DFT results

crystal, symmetry, system, method, remark, result
Ca2MgN2, "C2/m, no. 12", -, r2SCANh, -, calculated Eg^dir 1.248 eV
In5AlP4As2, P3m1, -, PET-MAD-S 1.6 (machine-learned potential), -, bulk elastic modulus 59 GPa
LaPdPb2Si, "I4mm, no. 107", on the lattice of LaPdGe2Si, LDA, -, N(E) within ~0.2 eV of EF 0.244 states/eV per atom
Ga4PNSb2, Amm2, -, r2SCAN+SOC, -, formation enthalpy -0.05 eV per atom
CdFeSn, "P4/nmm, no. 129", -, rVV10, -, polycrystalline longitudinal sound velocity 3.411 km/s; transverse acoustic velocity vT in polycrystalline form 1.698 km/s; Debye temperature from elastic constants 207.3 K
PtAuZn, I4mm, -, PBEsol, -, N(E) within ~0.2 eV of EF 0.282 states/eV per atom; avg. Fermi velocity vF 9.742 10⁵ m/s; Voigt–Reuss–Hill shear modulus 46.62 GPa; E_VRH 129.1 GPa; C11 268.6 GPa; C12 128.9 GPa
zinc-blende BeS, F-43m, +1.5% biaxial strain in the (001) plane, PBEsol, without LO-TO splitting, maximum zone-center phonon frequency (no LO-TO splitting) 565 cm-1
CaHOF, "Pmn21, no. 31", -, PBEsol, -, formation enthalpy -2.70 eV per atom
Sr3MgGe2, Pn-3m, -, PET-OMAD-S (machine-learned potential), -, V/N 33.0 Å3/atom
Ba2CaTe3, P-3m1, -, LDA, -, effective mass of electrons 0.32 m_0
B4N2PAs, "Pmm2, no. 25", -, PET-MAD-S 1.6 (machine-learned potential), -, bulk elastic modulus 222 GPa
FeRh5, "P2/m, no. 10", -, PBEsol+DMFT, -, maximum long-time d-shell magnetic moment in the paramagnetic phase 2.419 μB; largest instantaneous d-shell magnetic moment 2.764 μB
MgTi2Cr, "P4/mmm, no. 123", -, N12, -, V/N 16.5 Å3/atom
LaPdGe2Si, "I4mm, no. 107", -2% biaxial strain in the (100) plane, r2SCAN, -, V/N 19.2 Å3/atom
FeAlH6, "R-3, no. 148", -, PBEsol, without LO-TO splitting, maximum zone-center phonon frequency (no LO-TO splitting) 1922 cm-1
RuCoNiAl3, "P4mm, no. 99", +2% biaxial strain in the (110) plane, r2SCAN, -, out-of-plane strain ε⊥ for the (110) orientation -1.110 %